| Compound | Symmetry | experimental value | Theory | Remark | Formation energy [eV per atom] |
|---|---|---|---|---|---|
| Na2SrSnI6 | R3 | - | PET-OMat-S (machine-learned potential) | - | -1.29 |
| chalcopyrite cadmium silicon diarsenide | - | formation enthalpy = -74.5 kJ/mol | PET-OMAD-S (machine-learned potential) | - | -0.10 |
| Ba2Rh4Ge2AsP | Amm2 | - | HSE06 | - | -1.01 |
| LaAlPAs | Cm | - | PET-OMat-S (machine-learned potential) | - | -0.83 |
| Co4HfZrSi4 | Cmmm | - | LDA | - | -0.89 |
| BiScS3 | P21/m | - | r2SCAN | - | -1.32 |
| MgCdZnTe2Se | C2 | - | r2SCAN | - | -0.80 |
| BaHfSiO5 | C2/c | - | r2SCAN+D3(BJ)-ATM | doubtful: it includes the strain energy of another functional's geometry | -3.44 |